Calculated properties

| crystal | space group | system | theory | result |
|---|---|---|---|---|
| MgHf₄MoN₆ | C2/m, No. 12 | - | DFT-r2SCAN | density 11.42 g/cm³; energy above competing phases 25 meV/atom; states at Fermi level 0.11 per eV per atom |
| ScAl₂B₄ | R3̄m, No. 166 | - | DFT-r2SCAN | density 3.28 g/cm³; energy above competing phases 61 meV/atom; cohesive energy 5.54 eV/atom; states at Fermi level 0.17 per eV per atom |
| Ba5LaZn2Ta4O18 | P3 | - | DFT-r2SCAN | density 8.01 g/cm³; energy above competing phases 62 meV/atom; cohesive energy 6.42 eV/atom; states at Fermi level 0.23 per eV per atom |
| HfPd₂Zn₂ | I4/mmm, No. 139 | - | DFT-PBEsol | density 11.20 g/cm³; energy above competing phases 29 meV/atom; states at Fermi level 0.26 per eV per atom |
| TbCoP | P6₃/mmc, No. 194 | NM calculation | DFT-r2SCAN | density 8.19 g/cm³; states at Fermi level 0.923 per eV per atom |
| NiNb₃F₁₈ | R32, No. 155 | - | r²SCAN+rVV10 | density 3.98 g/cm³; energy above competing phases 43 meV/atom; cohesive energy 4.94 eV/atom |
| Ag₄₇SbS₂₄ | Amm2, No. 38 | - | r²SCANh | density 6.59 g/cm³; energy above competing phases 25 meV/atom |
| Hf₃GaPbB₃ | P321, No. 150 | - | DFT-r2SCAN | density 11.69 g/cm³; energy above competing phases 70 meV/atom; cohesive energy 6.12 eV/atom; states at Fermi level 0.22 per eV per atom |
| Pt₂TiAl | P6₃/mmc, No. 194 | - | DFT-r2SCAN | density 12.15 g/cm³; energy above competing phases -3 meV/atom; cohesive energy 5.97 eV/atom; states at Fermi level 0.51 per eV per atom |
| GaZr₄N₄ | R3m, No. 160 | - | DFT-r2SCAN | density 6.79 g/cm³; energy above competing phases 116 meV/atom; cohesive energy 6.59 eV/atom; states at Fermi level 0.31 per eV per atom |
| MoReO₆ | P4/mmm, No. 123 | - | DFT-r2SCAN | density 5.87 g/cm³; energy above competing phases 41 meV/atom; cohesive energy 5.65 eV/atom; states at Fermi level 0.16 per eV per atom |
| MgTi2B6 | C2/m | - | DFT-r2SCAN | density 3.88 g/cm³; energy above competing phases 26 meV/atom; cohesive energy 6.12 eV/atom; states at Fermi level 0.16 per eV per atom |